Simulation summary

Crystal & Space group & System & Theory & Typical Pd–Pd nearest-neighbor distance [Å] & Typical d$_{NN}$(Pd→Ru) [Å] & Typical d$_{NN}$(Pd→Al) [Å] & Typical Ru–Ru nearest-neighbor distance [Å] & Typical d$_{NN}$(Ru→Al) [Å] & Typical Al–Al nearest-neighbor distance [Å] \\
\hline
RuAl & Pm$\bar{3}$m & randomly distributed substitutional Pd on Ru sites, 11.8 defects per 100 lattice sites, i.e. 24% of the Ru sublattice & PBEsol & 2.95 & 2.94 & 2.59 & 2.98 & 2.54 & 2.90 \\